## amorphous SiO2 with one added Ni atom, charge 0, mean over cells' lowest sites
r2SCAN+rVV10 on r2SCAN geometries results
remark: not checked against measurements; a learned potential made the glass
solution energy referenced to bulk Ni: 3.15 eV
incorporation energy relative to an isolated Ni atom: -1.70 eV

## breakdown of Mo(PF2)2 already adsorbed on molybdenum (110) into Mo(PF2)* and PF2*
harmonic transition-state theory on RPBE//rev-vdW-DF2 results
remark: only an estimate, as no saddle converged; a reactant or product has no intact minimum
log10(k_rev/s⁻¹) at 300 °C, per site at unit coverages: 6.8

## Ru [Fm-3m], slip by 1/2[1-10] on (111)
PBEsol on r2SCAN geometries results
remark: not checked against measurements
unstable stacking fault energy γ_usf with relaxation only normal to the slip plane: 1282 mJ/m²

## gaseous GaBr3(NMe3)
PBE0-D3(BJ) results
dipole moment μ: 6.44 D
HOMO eigenvalue: -7.84 eV
calculated HOMO–LUMO gap: 6.81 eV
zero-point vibrational energy: 333.3 kJ mol⁻¹
molar entropy under standard conditions of pressure, 298 K: 467 J/(mol K)
ω of the strongest IR band (harmonic): 315 cm⁻¹